Computed values

According to r²SCAN+rVV10, hexafluorobutadiene adsorbed on hydroxylated wurtzite ZnO(0001), with 5.6 bridging OH per nm² (0.92 intact molecules per nm²) (remark: the slab has an unscreened polarization field; a bond of the surface opens) has a minimum C-Zn distance between adsorbate C and surface Zn of 2.03 angstrom, a minimum C-O distance between adsorbate C and surface O of 1.31 angstrom, a shortest hydrogen bond donated by surface O-H groups, H···F distance of 2.07 angstrom, a largest Δr(C–C) upon adsorption of 0.194 angstrom and a largest C-F bond length change, adsorbed minus free molecule of 0.098 angstrom.